First-principles data

| crystal | space group | system | functional | remark | result |
|---|---|---|---|---|---|
| delafossite LaCuO2 | R-3m | Bi substituting for Cu, 1 in 8 | BLYP | doubtful: the moment doesn't fit the electron count, so bands are partly filled on this k-mesh | net μ_spin per cell 1.562 μ_B; maximum local spin moment 0.861 μ_B |
| triclinic Ac2MnO2Se2 | P-1, No. 2 | neutral native Se interstitial, supercell size: 28 atoms | r2SCAN | - | net μ_spin per cell 0.000 μ_B; maximum local spin moment 4.136 μ_B |
| Ta5Nb2Ni6 | R-3m | (10-11) surface, 8.3 Å film | r2SCAN | - | electron work function 4.3 eV |
| monoclinic Hf2TaS5Te | Cm, No. 8 | - | rVV10 | - | average volume per atom 23 A^3/atom |
| Ba4Zn3 | R-3m | neutral Ba vacancy (7-fold site), 28-atom cell | r²SCAN+D3(BJ)-ATM+SOC | - | density of states N(E) averaged over approximately E_F ± 0.4 eV 1.020 states/eV per atom |
| monoclinic AuAsTe (100) surface | C2/m, No. 12 | 11.9 Å thick | WC | doubtful: it includes the strain energy of another functional's geometry | surface energy γ 0.3 J m-2 |
| rhombohedral Sn2Si4CGe5 | R3, No. 146 | - | r2SCAN | - | density of states N(E) averaged over approximately E_F ± 0.4 eV 0.101 states/eV per atom |
| CdO | Fm-3m | - | PBEsol | - | density of states N(E) averaged over approximately E_F ± 0.4 eV 0.307 states/eV per atom |
| monoclinic Cu4MnTe2Se2 | C2, No. 5 | - | r2SCAN | - | heat of formation -0.3 eV per atom |
| monoclinic Sr3RuC4 (010) surface | C2/m, No. 12 | 5.6 Å thick | r²SCAN+SOC | - | density of states N(E) averaged over approximately E_F ± 0.2 eV 0.456 states/eV per atom |
| tetragonal Sc4AgZn | P4/mmm, No. 123 | - | HSE06 | - | density of states N(E) averaged over approximately E_F ± 0.2 eV 0.959 states/eV per atom |
| monoclinic Y2Sc2AlN5 (100) surface | C2/m, No. 12 | 9.4 Å thick | PBEsol | - | surface energy γ 2.9 J m-2 |
| monoclinic Hf2MoTi2S5Se5 | Cm, No. 8 | - | rVV10 | - | heat of formation -1.2 eV per atom |
| orthorhombic Pb3Sn2SeTe4 | Imm2, No. 44 | - | MACE-MPA-0 (machine-learned potential) | - | heat of formation -0.4 eV per atom |
| tetragonal manganese aluminum (101) surface | I41/amd, No. 141 | 9.9 Å thick | PBEsol+DMFT | - | largest persistent d-electron local moment in the paramagnet 3.490 μ_B; largest instantaneous d-shell moment m_inst 3.620 μ_B |
| Ba3Nb2TiO9 | P-3m1 | neutral O vacancy (next to 2 Nb), 30-atom cell | r2SCAN | - | average nearest-neighbor outward relaxation at the defect site 0.042 angstrom; max. displacement of host atoms 0.042 angstrom |